1. Sb2GaP3 (space group P3m1): SevenNet-l3i5 (machine-learned potential) heat of formation -0.02 eV atom⁻¹
2. ZrGeO4 (space group Pmn21): WC CBM effective mass 0.39 m_0
3. B3Sb2As (space group Imm2), +0.75% biaxial strain in the (001) plane: PBEsol harmonic average of the effective mass of holes over crystal directions 0.228 m_0, ΔE vs. the undeformed cell 1.328 meV per atom, average in-plane stress (tensile positive) 1.743 GPa
4. K2MgCrF6 (space group I4/mmm), at 2.5 GPa: PBE0 calculated Eg 5.09 eV
5. ZnSiN2 (space group R3m): MACE-MPA-0 (machine-learned potential) cell volume per atom 10.9 Å³/atom
6. PdAu (space group R-3m), +0.8% biaxial strain in the (0001) plane: PBEsol ε⊥ (normal to the (0001) plane) -0.796 %
7. ordered In0.5Al2.5NAs2 (space group Pmm2): PBE electronic DOS in a window of about ±0.4 eV centered on the Fermi energy 0.047 states/eV per atom
8. OsTcO6 (space group P4/mmm): PBEsol electronic DOS in a window of about ±0.2 eV centered on the Fermi energy 0.286 states/eV per atom
9. ordered Li3P0.5As0.5 (space group P4/mmm): PET-OMAD-S (machine-learned potential) C44 17.86 GPa
10. MoCu2Al (space group F-43m): RPBE cell volume per atom 14.2 Å³/atom
11. Ag14Co2O9 (space group P-3): PBE+U cell volume per atom 15.3 Å³/atom
12. HfMn2Pd9 (space group R-3m): PBE highest spin moment of any atom 3.960 μ_B